With mBEEF, we obtain for Fe2InGe [Fm-3m] (remark: not the ground state) a net moment of 1.10 μB/atom.

With DFT-LDA, we obtain for RbCaH2F [P4/mmm] a hole mass (harmonic mean over directions) of 0.769 m_e.

Calculations on weberite-type La3TaO7 (+1% [100] uniaxial strain) with N12 yield a volume of 14.7 Å³/atom.

Calculations on Na3Bi2SbTe6 [C2/m] with r2SCAN+D3(BJ) yield a calculated band gap of 1.17 eV.

With r²SCAN, we obtain for A15 Zr3Sn [Pm-3n] a density of states within about 0.2 eV of the Fermi level of 1.314 states/eV per atom.

With r²SCAN, we obtain for CuPt-type In0.5Al0.5P (P = 3 GPa) a lattice constant a of 3.970 Å, a lattice constant c of 19.50 Å, a density of 3.814 g/cm³, a mean distance to the nearest neighbour of 2.383 Å, a shortest distance from P to its first shell of neighbours of 2.328 Å and a longest distance from P to its first shell of neighbours of 2.526 Å.

Calculations on Li3NbS3Te [R3m] (+2% biaxial strain in the (0001) plane) with r²SCAN yield a volume of 30.1 Å³/atom.

With GGA-PBEsol, we obtain for VTaCO [P-6m2] a bulk modulus of 254 GPa.

Calculations on Cs2KMoBr6 [Fm-3m] (lattice parameters set to Cs2KMoCl6 values) with PBEsol+SOC yield a net moment of 0.30 μB/atom.

With rVV10, we obtain for SnZr3S8 [C2/m] a lowest optical phonon at the zone centre (negative if imaginary) of 26.66 cm⁻¹.

With DFT-LDA, we obtain for Ta3Ge2Sn [P3m1] a volume of 20.2 Å³/atom.

With HSE06+D3(BJ), we obtain for I3BrCl4 [Pm] a calculated band gap of 2.78 eV.